First-principles data

HSE06 predicts that B7NP6 (space group I-4m2, tetragonal) (-1.2% uniaxial strain parallel to [001]) has a computed electronic band gap of 1.24 eV.
r2SCAN-L gives fluorite-type PtSn2 (space group Fm-3m) a computed electronic band gap of 0.00 eV.
r2SCAN0 gives TiSi4C5 (space group I-4m2, tetragonal) a computed electronic band gap of 2.66 eV.
LDA (VWN) predicts that MnNi3 (space group R-3m, rhombohedral) has a computed electronic band gap of 0.00 eV. Experimentally, MnNi3 (ordered fcc, Pm-3m) has a band gap of 0 eV (metallic, no gap).